DFT results

crystal  space group  case  functional  result
Sr2ZnSi2O7  P-421m  Sb at the Zn position (Sb(Zn)), substituted fraction x = 1/4  DFT-HSE06  cell parameter a 8.197 Å; c lattice constant 5.165 Å; average bond length at the dopant site (4 nearest neighbors) 2.223 Å; relative change in volume per atom 4.175 %
(001)-oriented LaPb surface  I41/amd  t_film = 5.5 Å  DFT-HSE06  theoretical energy gap 0.00 eV
gamma-Nb4N3  I4/mmm  Mg at the Nb position (Mg(Nb)) (5-fold site), with 25% magnesium  r2SCAN+D3(BJ)  density of electronic states g(E) within roughly 0.4 eV on either side of the Fermi level 0.280 states/eV per atom
Ta5Ti2C7  R-3m  Si at the C position (Si(C)) (site 1 of 4), with 14.3% silicon  DFT-HSE06  density of electronic states g(E) within roughly 0.4 eV on either side of the Fermi level 0.284 states/eV per atom